Computed values

Experimentally, unstrained Li2MnSnSe4 (orthorhombic) has a band gap of 2.03 eV. According to BLYP, Li2MnSnSe4 (I-4) (+3% biaxial strain in the (001) plane) has a calculated band gap of 1.29 eV. According to CAM-B3LYP, Na5CuSb2 (sodium copper antimonide) (R-3m, No. 166) has a calculated band gap of 3.48 eV.